DFT results

| Crystal | Space group | System | Method | Average volume per atom [A^3/atom] |
|---|---|---|---|---|
| In₄NPSb₂ | R3m, #160 | at 1 GPa | GGA-PBE | 28.1 |